First-principles data

Within PET-OMat-S (machine-learned potential), HgZnS2 in P3m1 is found to have a formation energy of -0.43 eV atom⁻¹.

LaYNi2O6 in P4/mmm, no. 123 was studied in LDA (remark: doubtful: it includes the strain energy of another functional's geometry), where its formation energy equals -2.40 eV atom⁻¹.